According to rev-vdW-DF2//r2SCAN+rVV10, the etch step (*Ge)2(*GeCl)SiCl + HCl(g) → (*Ge)(*GeCl)SiCl2 + *GeH (HCl breaking the Si-Ge back bond; Ge in place of three of the site's Si neighbours) on Cl-terminated Si(100)-(2×1) (one Cl per dimer atom) (1.18 nm² cell) (remark: r2SCAN+rVV10 missed its lab check on barriers; a higher saddle may lie on the way) has an activation barrier relative to the adsorbed reactants of 1.59 eV, a transition-state energy minus the sum of the isolated reactant energies of 1.42 eV, a backward activation energy E_a,b of 1.20 eV and an overall E_a (max. rise from any state to a later state) of 1.59 eV. At the r2SCAN (VASP) level, Sc_Al at the (111) intrinsic stacking fault in AlP (space group F-43m) (charge 0) shows a Q_Bader(Sc), site nearest the fault plane of 1.7 e, a closest scandium–phosphorus contact at the position nearest the plane of the fault of 2.525 Å, an off-site shift Δr(Sc) at the site closest to the fault of 0.07 Å, a Bader charge on Sc in the bulk-like region far from the fault of 1.7 e, a shortest nearest-neighbour distance d(Sc–P) at a site remote from the fault of 2.522 Å and a Sc off-site displacement (far from the fault plane) of 0.01 Å. At the ωB97M-V//ωB97X-D3(BJ) level, the gas-phase dissociative ionization e⁻ + dmae → CH2NMe2 + HCHO⁺ + 2 e⁻ (parent molecule: 2-dimethylaminoethoxyl radical) (remark: not checked against measurements) shows a thermodynamic threshold (T = 0 K) of 10.92 eV. According to LDA on r2SCAN+rVV10 geometries, a shorted metal-ferroelectric-metal structure of Pca2_1 Hf0.5Zr0.5O2(001) with Mo(110) as top and bottom electrodes (8 cation planes thick, ordered alloy, at -1% biaxial strain, bcc Mo strained to fit the film, abrupt single-domain model, polarization counted from cubic fluorite) (remark: the same calculation in HSE06 missed its lab check) has an n-type Schottky barrier with polarisation pointing away from the interface of 1.59 eV, an electron injection barrier at the electrode to which the polarization points of 1.59 eV, a φ_Bp at the interface where P points from the electrode into the film of 2.42 eV and a hole Schottky barrier height with polarization pointing toward the interface of 2.42 eV.